With r²SCAN, we obtain for ordered Zr$_{0.5}$Ti$_{0.5}$N in R$\bar{3}$m a lattice constant a of 3.132 Å, a lattice constant c of 15.28 Å, a density of 6.413 g/cm³, a mean distance to the nearest neighbour of 2.189 Å and a shortest distance between two atoms of 2.165 Å.